First-principles data

Calculations on Mg4La2ZnHg3 [Amm2] with DFT-PBEsol (remark: doubtful: the cell and its end members may not have kept one structure) yield a mixing energy relative to Mg2LaZn2 and Mg2LaHg2 in the I4/mmm structure of -0.786 meV atom⁻¹.
Calculations on Mg2LaZnHg [Cmcm] with DFT-HSE06 (remark: doubtful: the cell and its end members may not have kept one structure) yield a mixing energy relative to Mg2LaZn2 and Mg2LaHg2 in the I4/mmm structure of -3.847 meV atom⁻¹.